With DFT-r2SCAN, we obtain for Cd6ZnHgS6Te2 (P1) an energy of mixing from Cd3ZnS3Te and Cd3HgS3Te in the Cm structure of -1.563 meV/atom.